{"formula": "Si–Br bond cleavage by F⁻ in Si(SiH3)3–Br (a cluster model of halogen-etched silicon) in aqueous solution", "case": "6 further explicit waters, etchant at 1 mol/L, associative path", "xc": "PBE0-D3(BJ)/SMD//B3LYP-D4", "remark": "this method missed its lab check", "G(reactant complex) − G(separated reactants) at 25 °C [kJ mol⁻¹]": 31.4, "Gibbs energy of the addition intermediate at 25 °C measured from the isolated reactants [kJ mol⁻¹]": -23.6, "ΔGPC relative to isolated reactants (T = 25 °C) [kJ mol⁻¹]": -40.3}
{"formula": "the aqueous oxidation of the Si-H bond of Si(OH)3-H by H2O2 with HCl", "case": "3 further explicit waters, etchant at 1 mol/L, its parts already together, multistep oxidation", "xc": "DLPNO-CCSD(T)/CBS//B3LYP-D4 plus ωB97M-V/SMD solvation", "remark": "this method missed its lab check", "G(reactant complex) − G(separated reactants) at 25 °C [kJ mol⁻¹]": 18.0, "ΔG‡(TS1) relative to separated reactants (Si–O formation + 2 H transfers, 25 °C) [kJ mol⁻¹]": 68.0, "Gibbs energy of the addition intermediate at 25 °C measured from the isolated reactants [kJ mol⁻¹]": 47.5, "Gibbs energy of TS II relative to the separated reactants, H–O bond formation, Si–H bond cleavage, O–O bond cleavage and 2 H transfers, 25 °C [kJ mol⁻¹]": 107.3, "ΔGPC relative to isolated reactants (T = 25 °C) [kJ mol⁻¹]": -454.8}
{"formula": "aqueous cleavage of the Si-O bond of Si(OSiH3)2(O⁻)-OSiH3 (a cluster model of SiO2 in an alkali) by H3PO4", "case": "3 further explicit waters, etchant at 1 mol/L, associative path", "xc": "r2SCAN-D4/SMD//B3LYP-D4", "remark": "this method missed its lab check", "G(reactant complex) − G(separated reactants) at 25 °C [kJ mol⁻¹]": -50.0, "Gibbs free energy of the first transition state (Si-O bond formation) relative to the separated reactants at 25 °C [kJ mol⁻¹]": -13.0, "Gibbs energy of the addition intermediate at 25 °C measured from the isolated reactants [kJ mol⁻¹]": -25.0, "ΔG(separated reactants → TS2) for Si–O bond cleavage with transfer of hydrogen at 25 °C [kJ mol⁻¹]": 6.9, "ΔGPC relative to isolated reactants (T = 25 °C) [kJ mol⁻¹]": -45.7}
{"formula": "Si-O bond breaking by F⁻(aq) in SiO2 modeled as a SiF3-OSi(OH)3 cluster", "case": "4 further explicit waters, etchant at 1 mol/L, associative path", "xc": "r2SCAN-D4/SMD//B3LYP-D4", "remark": "this method missed its lab check", "G(reactant complex) − G(separated reactants) at 25 °C [kJ mol⁻¹]": -7.9, "Gibbs free energy of the first transition state (Si-F bond formation) relative to the separated reactants at 25 °C [kJ mol⁻¹]": -5.3, "relative Gibbs energy of intermediate 1 (adduct, 25 °C, separated reactants = 0) [kJ mol⁻¹]": -47.6, "ΔG‡(TS2) with respect to the separated reactants for Si–O bond formation at 25 °C [kJ mol⁻¹]": -29.0, "ΔG of the second intermediate vs. separated reactants (adduct, 25 °C) [kJ mol⁻¹]": -43.5, "relative free energy ΔG of the adduct INT3 at 25 °C with the separated reactants as reference [kJ mol⁻¹]": -12.1}